First-principles data

When the etch step (*CH2)2(*O)SiF + H2O(g) → (*CH2)(*O)SiF(OH) + *CH3 (H2O breaking the Si-C back bond; CH2 in place of two of the site's O neighbours) on hydroxylated α-cristobalite SiO2(101) surface with a single-silanol density of 4.9 OH/nm² (cell area 1.63 nm²) is calculated with r2SCAN+rVV10 (remark: this method missed its lab check on barriers), the forward activation barrier starting from the adsorbed reactant is 2.16 eV, the ETS relative to the separated reactants is 1.55 eV and the reverse activation energy is 2.19 eV.
When the reaction N-H* + HfI4 → N-HfI3* + HI on non-crystalline Si3N4 with 4.3 surface NH2 and 4.3 surface NH per square nanometer (supercell area of 1.16 nm²) is calculated with r2SCAN+rVV10 (remark: this method missed its lab check on barriers; includes a surface proton's move; its edge-sharing tetrahedra may be unusually reactive; one patch of a glass that a learned potential made; the slab has a lower form), the ETS − EIS, with the adsorbed state as initial state (IS) is 0.95 eV.